compound & space group & case & functional & result \\
\hline
Tl2GeSe3 & P-1 & -0.75% biaxial strain in the (001) plane & PET-MAD-S 1.6 (machine-learned potential) & volume 30.1 Å³/atom \\
VMoN2 & P-6m2 & - & PET-OMat-S (machine-learned potential) & elastic constant C44 171.8 GPa; Poisson's ratio (Hill average) 0.263; longitudinal speed of sound in a polycrystal 8.879 km/s; transverse speed of sound in a polycrystal 5.036 km/s; elastic Debye temperature 789.3 K \\
orthorhombic Al2MgTe4 & No. 40 & lattice fixed to that of MgGa2Te4 & sX-LDA & calculated band gap 1.30 eV \\
triclinic C6H11NO5 & No. 1 & uniaxial strain ε = +1.5% along [010] & DD-r²SCANH & calculated smallest direct gap 9.376 eV \\
tetragonal MgB2O4 & No. 87 & - & MACE-MPA-0 (machine-learned potential) & volume 10.2 Å³/atom \\
orthorhombic Au2TlKI4 & No. 23 & -2.4% isotropic strain within the (010) plane & hybrid DFT (HSE06) & calculated smallest direct gap 3.518 eV; hole mass (harmonic mean over directions) 1.389 m_e; energy relative to the unstrained cell 1.428 meV/atom; mean in-plane stress, positive in tension -0.295 GPa \\
rhombohedral Ga3In4P6Sb & No. 160 & - & DFT (r2SCAN) & energy of formation -0.35 eV/atom \\
orthorhombic CrHf2Si6 & No. 21 & - & BEEF-vdW & energy of formation -0.34 eV/atom \\
rhombohedral Cu6Ir & No. 166 & - & GAM & density of states within about 0.2 eV of the Fermi level 0.466 states/eV per atom \\
orthorhombic BiCr2IrO8 & No. 65 & - & DFT (LDA) & density of states within about 0.4 eV of the Fermi level 0.377 states/eV per atom; spin polarisation near the Fermi level 50.94 %; largest spin moment on one atom 2.229 μB \\
tetragonal ScCd2LiTe4 & No. 121 & - & PET-OMAD-S (machine-learned potential) & elastic constant C44 9.14 GPa; Poisson's ratio (Hill average) 0.384; longitudinal speed of sound in a polycrystal 2.907 km/s; transverse speed of sound in a polycrystal 1.262 km/s; elastic Debye temperature 131.9 K \\
monoclinic C4HClN2S2 & No. 14 & pressurized to 1 GPa & rVV10 & calculated smallest direct gap 1.443 eV \\